WC run on sodium lanthanum titanate (P4/mmm), sheared by +1.8% between the [100] and [001] axes finished: theoretical bandgap energy = 1.91 eV
GGA-PBEsol run on CdZnS2 (P3m1) finished: unit-cell edge length a = 3.932 Å, unit-cell edge length c = 19.56 Å, ρ_calc = 4.602 g/cm3, average nearest-neighbor distance ⟨dNN⟩ = 2.381 Å, smallest first-neighbour distance of zinc = 2.314 Å, first-shell Zn bond distance (max.) = 2.377 Å
CHGNet 0.3.0 (machine-learned potential) run on Li2PbSi (P6_3/mmc), under 0.5 GPa finished: cell volume per atom = 21.1 Å³/atom
GGA-PBEsol run on BaSrMn2O5 (Pmc2_1), collinear AFM, moments changing sign from one (010) plane to the next finished: largest local spin magnetic moment μ_spin = 3.733 μB
LDA run on WVS4, sheet finished: work function Φ = 6.20 eV
GGA-PBEsol run on PtPd3Ni2Si3 (Amm2), [100] axis strained uniaxially by +3% finished: first-shell Ni bond distance (max.) = 2.367 Å, ⟨ε⊥⟩ = -1.164 %
PET-MAD-S 1.6 (machine-learned potential) run on Hf3MoN4 (Pmn2_1), +2.4% strain along [001], no Poisson relaxation finished: E_strain = 9.444 meV per atom, stress along the uniaxial loading direction (positive for tension) = 11.10 GPa
PET-OMAD-S (machine-learned potential) run on Ga3Li (Pm-3m), (111) in-plane biaxial strain of -0.8% finished: lowest optical phonon frequency at Γ (imaginary shown as negative) = 90.74 cm^-1
HSE03 run on BFN (P4/mmm), under 7.5 GPa finished: largest local spin magnetic moment μ_spin = 4.198 μB
GW (G0W0 from PBE) run on AlBN2 (P3m1) finished: theoretical bandgap energy = 5.54 eV
LDA run on Zn8S5Se3 (P3m1) finished: theoretical bandgap energy = 1.24 eV
r²SCAN run on Ba3ZrTi2O9 (P4mm) finished: unit-cell edge length a = 4.080 Å, unit-cell edge length c = 12.19 Å, ρ_calc = 6.077 g/cm3, average nearest-neighbor distance ⟨dNN⟩ = 2.159 Å